## V10Si6C [P-31m, #162], Nb_V (site 3 of 3), 1 in 20
DFT (PBEsol) results
density of states within about 0.4 eV of the Fermi level: 0.684 states/eV per atom

## MgLa2YO [P4/mmm, #123]
HISS results
density of states within about 0.4 eV of the Fermi level: 0.698 states/eV per atom

## TaNbWAl9 [Fmm2], Zn substituting for Al (next to 8 Al, 2 Nb, 1 Ta and 1 W), 1 in 27
r2SCAN+SOC results
density of states within about 0.4 eV of the Fermi level: 0.244 states/eV per atom

## La2Zn4InGa3 [P-4m2], neutral Zn vacancy (site 1 of 3), 30-atom cell
BEEF-vdW results
density of states within about 0.4 eV of the Fermi level: 0.381 states/eV per atom

## Zr6Ru5Pd [C2/m, #12]
DFT (PBEsol) results
density of states within about 0.4 eV of the Fermi level: 0.580 states/eV per atom

## dhcp iron monohydride, Co_Fe (site 1 of 2), 25% Co
rev-vdW-DF2 results
density of states within about 0.4 eV of the Fermi level: 0.559 states/eV per atom
spin polarisation near the Fermi level: -42.44 %
net spin moment of the cell: 7.493 μB
largest spin moment on one atom: 2.268 μB

## BaPtBi [P-6m2, #187], Cs_Ba, 1 in 8
hybrid DFT (HSE06) results
density of states within about 0.4 eV of the Fermi level: 0.489 states/eV per atom

## Ni2CuZn5 [I4/mmm, #139], Pd_Cu, 1 in 4
r2SCAN-L results
density of states within about 0.4 eV of the Fermi level: 0.407 states/eV per atom